Computed values

According to DFT (PBEsol), ScMn$_{2}$ (No. 227) has a ΔE$_{f}$ of -0.16 eV/atom. At the SCAN+rVV10 level, AuIn$_{5}$ (No. 65) (remark: doubtful: it includes the strain energy of another functional's geometry) shows a ΔE$_{f}$ of -0.02 eV/atom. At the HSE06 hybrid DFT level, CaLaGdCu$_{6}$ (No. 191) (remark: doubtful: it includes the strain energy of another functional's geometry) shows a ΔE$_{f}$ of -0.12 eV/atom. At the RPA@r²SCAN level, ScAlO$_{3}$ (No. 167) shows a ΔE$_{f}$ of -3.51 eV/atom.